At the r2SCAN meta-GGA level, half-Heusler HfCoSb (at a temperature of 600 K) shows a cubic-to-harmonic force ratio in percent at classical thermal displacements of 16, a percent of heat-carrying phonon scattering due to four-phonon processes of 6 and a coherences' conductivity κC as a percentage of total lattice thermal conductivity of 1.
At the r2SCAN meta-GGA level, Cs3NaPb4 in Cmcm (at a temperature of 300 K) shows a cubic-to-harmonic force ratio in percent at classical thermal displacements of 26, a percent of heat-carrying phonon scattering due to four-phonon processes of 15 and a coherences' conductivity κC as a percentage of total lattice thermal conductivity of 26.
At the r2SCAN meta-GGA level, NaGeO(AsO4) in C2/c (at a temperature of 600 K) shows a cubic-to-harmonic force ratio in percent at classical thermal displacements of 21, a percent of heat-carrying phonon scattering due to four-phonon processes of 13 and a coherences' conductivity κC as a percentage of total lattice thermal conductivity of 23.
At the r2SCAN meta-GGA level, ZnBeS2 in Pna21 (at 600 K) shows a cubic-to-harmonic force ratio in percent at classical thermal displacements of 25, a percent of heat-carrying phonon scattering due to four-phonon processes of 12 and a coherences' conductivity κC as a percentage of total lattice thermal conductivity of 3.
According to r2SCAN meta-GGA, HoPtSb in F-43m (at a temperature of 600 K) has a cubic-to-harmonic force ratio in percent at classical thermal displacements of 22, a percent of heat-carrying phonon scattering due to four-phonon processes of 14 and a coherences' conductivity κC as a percentage of total lattice thermal conductivity of 3.
At the r2SCAN meta-GGA level, Cu3V2O8 in P2_1/c (at a temperature of 300 K) shows a cubic-to-harmonic force ratio in percent at classical thermal displacements of 16, a percent of heat-carrying phonon scattering due to four-phonon processes of 11 and a coherences' conductivity κC as a percentage of total lattice thermal conductivity of 8.
According to r2SCAN meta-GGA, BaBi2Mo4O16 in C2/c (at a temperature of 300 K) has a cubic-to-harmonic force ratio in percent at classical thermal displacements of 14, a percent of heat-carrying phonon scattering due to four-phonon processes of 10 and a coherences' conductivity κC as a percentage of total lattice thermal conductivity of 46.
At the r2SCAN+rVV10 level, K2NaAlAs2 in Ibam (at a temperature of 300 K) shows a cubic-to-harmonic force ratio in percent at classical thermal displacements of 23, a percent of heat-carrying phonon scattering due to four-phonon processes of 10 and a coherences' conductivity κC as a percentage of total lattice thermal conductivity of 5.
According to r2SCAN meta-GGA, Sr2ZrSnO6 in P21/c (at 300 K) has a cubic-to-harmonic force ratio in percent at classical thermal displacements of 14, a percent of heat-carrying phonon scattering due to four-phonon processes of 9 and a coherences' conductivity κC as a percentage of total lattice thermal conductivity of 12.
According to r2SCAN+U, Ni2FeRhO6 in R3 (at a temperature of 600 K) has a cubic-to-harmonic force ratio in percent at classical thermal displacements of 22, a percent of heat-carrying phonon scattering due to four-phonon processes of 6 and a coherences' conductivity κC as a percentage of total lattice thermal conductivity of 8.
According to r2SCAN+rVV10, CdSnSbAs in I212121 (at 600 K) has a cubic-to-harmonic force ratio in percent at classical thermal displacements of 28, a percent of heat-carrying phonon scattering due to four-phonon processes of 31 and a coherences' conductivity κC as a percentage of total lattice thermal conductivity of 6.
At the r2SCAN meta-GGA level, Bi12NbO20 in I23 (at a temperature of 300 K) shows a cubic-to-harmonic force ratio in percent at classical thermal displacements of 18, a percent of heat-carrying phonon scattering due to four-phonon processes of 11 and a coherences' conductivity κC as a percentage of total lattice thermal conductivity of 39.